First-principles data

At the DFT-LDA level, ZrTiSi2(010) surface in P21/m (thickness t = 5.5 Å) shows a N(E) within ~0.2 eV of EF of 0.547 states/eV per atom.
As measured, bulk CuAlSe2 (chalcopyrite, I-42d) has a band gap of 2.71 eV. According to r2SCAN0, chalcopyrite copper aluminium diselenide(110) surface in I-42d (thickness t = 10.0 Å) has a calculated band gap Eg of 3.06 eV.
At the DFT (PBE) level, Cs2AgAuO2 in Fmmm (remark: doubtful) shows a hole conductivity effective mass (directional harmonic mean) of 3.387 m0.
According to DFT-LDA, the (010) surface of La2HgPbSi2 in Imm2 (4.6 Å film) (remark: doubtful: it includes the strain energy of another functional's geometry) has a γ_surf of 0.81 J/m².
At the PBE0@PBE level, yttrium niobate(010) surface in P2/c (thickness t = 10.8 Å) shows an E_vac − E_VBM of 8.65 eV.
According to DFT (PBEsol), a neutral phosphorus monovacancy (site 3 of 4) in Ga3P2As in P1 (24-atom simulation cell) has an average outward breathing displacement of the defect's nearest neighbours of -0.120 Å and a largest displacement magnitude among host-lattice atoms of 0.454 Å.
According to vdW-DF, the (11-20) surface of AgCuAl2 in R3m (7.2 Å film) has a N(E) within ~0.2 eV of EF of 0.315 states/eV per atom.
At the DFT (PBEsol) level, L10 FeNi in P4/mmm (remark: doubtful: the cell and its end members may not have kept one structure) shows an enthalpy of mixing ΔH_mix with respect to pure Fm-3m iron and Fm-3m nickel of -107.5 meV/atom.
According to rev-vdW-DF2, the (100) surface of ThSb2 in P4/nmm (4.4 Å film) has a N(E) within ~0.2 eV of EF of 0.500 states/eV per atom.
At the PBE0@PBE level, CdZnS2(11-20) surface in P3m1 (thickness t = 5.9 Å) shows an EA of 3.14 eV.
At the DFT (PBEsol) level, the (10-10) surface of HfZr2CN2 in P-3m1 (11.2 Å film) shows a mean nearest-neighbour distance of 2.171 Å, a geometric slab thickness excluding atomic radii of 9.932 Å and a shortest interatomic distance of 2.016 Å.
At the r2SCAN meta-GGA level, selenium replacing chlorine in CsO3Cl in P21/m (12.5% Se doping) shows a length of lattice vector a of 5.202 Å, a cell parameter along the b axis of 6.047 Å, a c-axis lattice parameter of 7.312 Å, an avg. dopant–NN distance (3 neighbors) of 1.666 Å and a relative variation of the volume per atom of 0.706 %.